Computed values

Formula  Space group  Method  Electric field gradient (EFG) V_zz at arsenic nuclei [×10²¹ V/m²]  Electric field gradient asymmetry η at the arsenic nucleus  As quadrupolar coupling magnitude [MHz]  Highest-frequency As NQR line [MHz]  Electric field gradient (EFG) V_zz at selenium nuclei [×10²¹ V/m²]  Electric field gradient asymmetry η at the selenium nucleus
Sc6As2SeS3  C2/m, #12  r²SCAN  0.52  0.49  3.91  2.03  1.81  0.04